DFT results

With LC-ωPBE-D3(BJ)/SMD//B3LYP-D4, we obtain for Si–Si oxidation by HO₂⁻(aq) in silicon modeled as the Si(OH)₃-Si(SiH₃)₃ cluster (3 further explicit waters, etchant at 1 mol/L, multistep oxidation) (remark: this method missed its lab check) an effective activation Gibbs energy at 25 °C (maximum rise above the lowest preceding minimum, reactants included) of 59.3 kJ/mol and a base-10 logarithm of the per-bond Eyring rate in s⁻¹ at 25 °C and an etchant concentration of 1 mol L⁻¹ of 2.4.
With rev-vdW-DF2, we obtain for subsurface interstitial N under the Si/Ti-terminated Ti5Si3(0001) surface (the most weakly bound atom of an adsorbed layer of 10.4 N atoms/nm² (5 per cell), with the others left on the surface, most stable site up to 2.15 Å deep) (remark: this method missed its lab check on pure metals; metastable, as a structure with one of the layer's atoms under the surface lies lower; reference state: metastable, as a structure with one of the layer's atoms under the surface lies lower) an energy difference ΔE with respect to N at the surface adsorption site of -3.62 eV.